Computed values

revPBE predicts that a (110) film of GaSb (about 9 Å thick, with N for the outermost Sb) has a density of states within about 0.2 eV of the Fermi level of 0.656 states/eV per atom.
GGA-PBE gives a (11-20) film of CoAg (about 8 Å thick, with Pd for the outermost Ag) a density of states within about 0.2 eV of the Fermi level of 1.075 states/eV per atom, a spin polarisation near the Fermi level of -76.99 % and a largest spin moment on one atom of 1.926 μB.
GGA-PBEsol predicts that γ-CuTi-type AgTi has a density of states within about 0.2 eV of the Fermi level of 0.454 states/eV per atom and a mean Fermi velocity of 4.019 10⁵ m/s.
GGA-PBEsol gives a (11-20)-oriented WC-type VC surface (7.0 Å film) (remark: doubtful) a density of states within about 0.2 eV of the Fermi level of 0.521 states/eV per atom.
LDA gives CaFe2PAs [I4mm] a density of states within about 0.2 eV of the Fermi level of 0.462 states/eV per atom.
revPBE gives a (001)-oriented rutile-type MoO₂ surface (5.4 Å film) a density of states within about 0.2 eV of the Fermi level of 0.255 states/eV per atom.
LDA predicts that a (10-10)-oriented Cu₂Ag surface [P-3m1] (11.7 Å film) has a density of states within about 0.2 eV of the Fermi level of 0.288 states/eV per atom.
PBE+D3(BJ) gives SnSi [Pmma] a density of states within about 0.2 eV of the Fermi level of 0.134 states/eV per atom.
PBE+D3(BJ) gives a two-dimensional (2D) nanosheet of TaZrHfSe₆ [Cm] (1 layer) a density of states within about 0.2 eV of the Fermi level of 0.322 states/eV per atom.
GGA-PBEsol gives the (110) surface of NbRu2Al [Fm-3m] (4.3 Å film) a density of states within about 0.2 eV of the Fermi level of 0.883 states/eV per atom.
r2SCAN+rVV10 predicts that a (001)-oriented Ta₂HfC₃ surface [Immm] (4.8 Å film) has a density of states within about 0.2 eV of the Fermi level of 0.590 states/eV per atom.
GGA-PBEsol predicts that a sheet of tetragonal FeTe [P4/nmm] (4 layers) has a density of states within about 0.2 eV of the Fermi level of 0.739 states/eV per atom, a spin polarisation near the Fermi level of 9.14 % and a largest spin moment on one atom of 1.957 μB.
GGA-PBEsol gives GeSiCSn [R3m] a density of states within about 0.2 eV of the Fermi level of 0.052 states/eV per atom.
GGA-PBE gives orthorhombic SnPd a density of states within about 0.2 eV of the Fermi level of 0.251 states/eV per atom.
GGA-PBE predicts that PbBe₂LiGe [P4/nmm] (remark: doubtful) has a density of states within about 0.2 eV of the Fermi level of 0.185 states/eV per atom.
GGA-PBE predicts that ordered W₀.₅Mo₀.₅ [Cmmm] has a density of states within about 0.2 eV of the Fermi level of 0.571 states/eV per atom.
GGA-PBEsol predicts that the (100) surface of YRu2Si2 [I4/mmm] (8.3 Å film) has a density of states within about 0.2 eV of the Fermi level of 0.748 states/eV per atom.
GGA-PBEsol predicts that the (100) surface of SnSi2CGe2 [Imm2] (7.2 Å film) has a density of states within about 0.2 eV of the Fermi level of 0.273 states/eV per atom.
LDA predicts that NiCoVSi₆ [I4mm] has a density of states within about 0.2 eV of the Fermi level of 0.323 states/eV per atom.
RPBE predicts that HfZrN2 [P-6m2] has a density of states within about 0.2 eV of the Fermi level of 0.272 states/eV per atom.
GGA-PBEsol gives a two-dimensional (2D) nanosheet of HfTe₃ [P2₁/m] (1 layer) a density of states within about 0.2 eV of the Fermi level of 0.339 states/eV per atom.
LDA predicts that a (110)-oriented Heusler Ni₂MnSb surface [Fm-3m] (4.2 Å film) has a density of states within about 0.2 eV of the Fermi level of 0.739 states/eV per atom, a spin polarisation near the Fermi level of -23.03 % and a largest spin moment on one atom of 4.140 μB.
r²SCAN predicts that a (10-11)-oriented AlB2-type NbB₂ surface (16.6 Å film) has a density of states within about 0.2 eV of the Fermi level of 0.266 states/eV per atom.
GGA-PBEsol gives AlCu [R-3m] a density of states within about 0.2 eV of the Fermi level of 0.308 states/eV per atom and a mean Fermi velocity of 9.603 10⁵ m/s.
vdW-DF2 predicts that a sheet of TiSSe [P3m1] (2 layers) has a density of states within about 0.2 eV of the Fermi level of 0.221 states/eV per atom.
GGA-PBE gives a (111)-oriented slab of GaFe₃ (about 8 Å thick) a density of states within about 0.2 eV of the Fermi level of 0.923 states/eV per atom, a spin polarisation near the Fermi level of -50.72 % and a largest spin moment on one atom of 2.540 μB.
r²SCAN gives a (010)-oriented NiCoGe₂ surface [Pmn2₁] (16.0 Å film) a density of states within about 0.2 eV of the Fermi level of 0.575 states/eV per atom.
GGA-PBE gives NiCuAl [Imm2] a density of states within about 0.2 eV of the Fermi level of 0.479 states/eV per atom and a mean Fermi velocity of 6.197 10⁵ m/s.
rev-vdW-DF2 gives the (10-10) surface of Ag3In [P-3m1] (10.4 Å film) a density of states within about 0.2 eV of the Fermi level of 0.309 states/eV per atom.
r²SCAN predicts that L12 Ni3Fe [Pm-3m] has a density of states within about 0.2 eV of the Fermi level of 0.596 states/eV per atom, a spin polarisation near the Fermi level of -57.71 % and a largest spin moment on one atom of 3.141 μB. Measurements on Ni3Fe (Pm-3m) find an ordered moment of 2.97 μB (Cu3Au type, for Fe, ordered, neutron diffraction).
GGA-PBEsol predicts that the (0001) surface of Ag [R-3m] (14.2 Å film) has a density of states within about 0.2 eV of the Fermi level of 0.292 states/eV per atom.
GGA-PBE predicts that the (11-20) surface of ZrTaCN [R3m] (4.8 Å film) has a density of states within about 0.2 eV of the Fermi level of 0.481 states/eV per atom.